{"formula": "nitrided SiO2 film on the polar 4H-SiC surfaces", "case": "C atom (bonded to 1 O at 1.47 Å and 3 Si at 1.93 to 1.98 Å; 2.5 Å from the defect's centre; 0.6 Å into the 4H-SiC from the interface at the C face (000-1) of 4H-SiC) at interstitial H (charge +1; 2.3 Å into the 4H-SiC from the interface at the C face (000-1) of 4H-SiC) in a stack", "xc": "PBEsol ΔSCF on HSE06 geometries", "remark": "atoms' shifts narrowly missed their lab check; one small model of the interface", "final-state (screening) part of the C 1s shift (relative to the same atom without the defect) [eV]": -0.02}